Calculated properties

Crystal; Symmetry; Case; Functional; Result
MnAgCuAl; F-43m; -1% biaxial strain in the (001) plane; DFT-PBEsol; "density 7.472 g/cm3; ⟨d_NN⟩ 2.635 angstrom; minimum distance from Ag to its nearest neighbors 2.635 angstrom; maximum first-shell bond length around silver 2.635 angstrom; lattice strain Δd/d_0 of the (001) planes 2.022 %"
AlGa2N2P; #44; -; DFT (r2SCAN); "density 4.547 g/cm3; ⟨d_NN⟩ 1.989 angstrom; cell parameter a 3.391 angstrom; length of lattice vector b 10.14 angstrom; unit-cell edge length c 4.789 angstrom; avg. NN distance at the Ga site (3 neighbors) 2.003 angstrom"
C4N5Se3; #2; -; r2SCAN+D3(BJ); "density 3.369 g/cm3; ⟨d_NN⟩ 1.475 angstrom; cell parameter a 4.269 angstrom; length of lattice vector b 8.585 angstrom; unit-cell edge length c 10.14 angstrom; avg. NN distance at the Se site (2 neighbors) 1.819 angstrom"
TbPdC2; #38; -; DFT-PBEsol; "density 8.953 g/cm3; ⟨d_NN⟩ 1.864 angstrom; cell parameter a 3.534 angstrom; length of lattice vector b 4.751 angstrom; unit-cell edge length c 6.393 angstrom; avg. NN distance at the Pd site (4 neighbors) 2.097 angstrom"
MnNi5Ga4; #123; -; DFT-PBEsol; "density 8.789 g/cm3; ⟨d_NN⟩ 2.481 angstrom; cell parameter a 2.899 angstrom; unit-cell edge length c 14.10 angstrom; avg. NN distance at the Ga site (8 neighbors) 2.489 angstrom"
Sc2Ge2Se7; C2/m; -; DFT (r2SCAN); "density 4.364 g/cm3; ⟨d_NN⟩ 2.417 angstrom; cell parameter a 8.944 angstrom; length of lattice vector b 11.06 angstrom; unit-cell edge length c 6.212 angstrom; lattice parameter β (conventional cell) 102.7 °"
Li8Sn; #139; -; DFT (r2SCAN); "density 1.652 g/cm3; ⟨d_NN⟩ 2.765 angstrom; cell parameter a 8.682 angstrom; unit-cell edge length c 4.646 angstrom; avg. NN distance at the Li site (12 neighbors) 3.042 angstrom"
LaYSiN2O2; #156; -; hybrid DFT (HSE06); "density 4.531 g/cm3; ⟨d_NN⟩ 1.985 angstrom; cell parameter a 3.847 angstrom; unit-cell edge length c 9.034 angstrom; avg. NN distance at the Si site (2 neighbors) 1.587 angstrom"
V2Ta3Mo2C7; R3m; -; DFT (r2SCAN); "density 10.56 g/cm3; ⟨d_NN⟩ 2.162 angstrom; cell parameter a 3.087 angstrom; unit-cell edge length c 52.64 angstrom; avg. NN distance at the Mo site (6 neighbors) 2.188 angstrom"
Zn4HfGeO8; #12; -; hybrid DFT (HSE06); "density 6.801 g/cm3; ⟨d_NN⟩ 1.954 angstrom; cell parameter a 10.48 angstrom; length of lattice vector b 5.961 angstrom; unit-cell edge length c 6.081 angstrom; lattice parameter β (conventional cell) 124.6 °"
Zn7S2Se2Te3; #160; -; DFT (r2SCAN); "density 5.202 g/cm3; ⟨d_NN⟩ 2.450 angstrom; cell parameter a 4.094 angstrom; unit-cell edge length c 70.08 angstrom; avg. NN distance at the Zn site (4 neighbors) 2.509 angstrom"
SnFBr; #12; -; rev-vdW-DF2; "density 4.575 g/cm3; ⟨d_NN⟩ 2.454 angstrom; cell parameter a 10.76 angstrom; length of lattice vector b 4.061 angstrom; unit-cell edge length c 7.472 angstrom; lattice parameter β (conventional cell) 104.7 °"
InGa3Al4N8; #160; -; hybrid DFT (HSE06); "density 4.972 g/cm3; ⟨d_NN⟩ 1.914 angstrom; cell parameter a 3.172 angstrom; unit-cell edge length c 62.53 angstrom; avg. NN distance at the N site (4 neighbors) 1.949 angstrom"
K3RbMgP2; #160; -; DFT (r2SCAN); "density 1.813 g/cm3; ⟨d_NN⟩ 2.948 angstrom; cell parameter a 5.770 angstrom; unit-cell edge length c 27.54 angstrom; avg. NN distance at the Mg site (2 neighbors) 2.378 angstrom"
Co4Ni5In; #123; -; DFT-PBEsol; "density 9.408 g/cm3; ⟨d_NN⟩ 2.459 angstrom; cell parameter a 2.566 angstrom; unit-cell edge length c 17.26 angstrom; avg. NN distance at the Ni site (12 neighbors) 2.527 angstrom"
Zr2Pb; #140; -; DFT (r2SCAN); "density 9.056 g/cm3; ⟨d_NN⟩ 2.927 angstrom; cell parameter a 6.974 angstrom; unit-cell edge length c 5.875 angstrom; avg. NN distance at the Pb site (10 neighbors) 3.020 angstrom"
B4PBiSb2; #25; -; DFT (r2SCAN); "density 6.466 g/cm3; ⟨d_NN⟩ 2.192 angstrom; cell parameter a 3.614 angstrom; length of lattice vector b 3.620 angstrom; unit-cell edge length c 10.34 angstrom; avg. NN distance at the Bi site (4 neighbors) 2.320 angstrom"
Ti2Re2S7Te; #6; -; r2SCAN+D3(BJ); "density 5.989 g/cm3; ⟨d_NN⟩ 2.402 angstrom; cell parameter a 5.693 angstrom; length of lattice vector b 3.170 angstrom; unit-cell edge length c 12.60 angstrom; lattice parameter β (conventional cell) 90.63 °"
Ti3NbB4; #166; -; DFT (r2SCAN); "density 4.927 g/cm3; ⟨d_NN⟩ 2.271 angstrom; cell parameter a 3.221 angstrom; unit-cell edge length c 31.49 angstrom; avg. NN distance at the Nb site (6 neighbors) 2.292 angstrom"
YSc2GaN4; #47; -; DFT (r2SCAN); "density 5.348 g/cm3; ⟨d_NN⟩ 2.213 angstrom; cell parameter a 3.194 angstrom; length of lattice vector b 4.665 angstrom; unit-cell edge length c 6.348 angstrom; avg. NN distance at the Ga site (6 neighbors) 2.214 angstrom"
CeSeF; P63/mmc; -; DFT-PBEsol; "density 6.789 g/cm3; ⟨d_NN⟩ 2.610 angstrom; cell parameter a 4.096 angstrom; unit-cell edge length c 8.017 angstrom; avg. NN distance at the Se site (12 neighbors) 3.100 angstrom"
CuSnSiP3; #8; -; DFT (r2SCAN); "density 4.192 g/cm3; ⟨d_NN⟩ 2.294 angstrom; cell parameter a 6.682 angstrom; length of lattice vector b 11.47 angstrom; unit-cell edge length c 6.666 angstrom; lattice parameter β (conventional cell) 109.9 °"
Al4Si3GeO14; #166; -; hybrid DFT (HSE06); "density 4.298 g/cm3; ⟨d_NN⟩ 1.827 angstrom; cell parameter a 6.214 angstrom; unit-cell edge length c 16.94 angstrom; mean first-shell distance ⟨R⟩ for the Al site 2.183 angstrom"
ZnAlSbS; #160; -; DFT (r2SCAN); "density 4.135 g/cm3; ⟨d_NN⟩ 2.423 angstrom; cell parameter a 4.152 angstrom; unit-cell edge length c 19.86 angstrom; avg. NN distance at the Zn site (4 neighbors) 2.532 angstrom"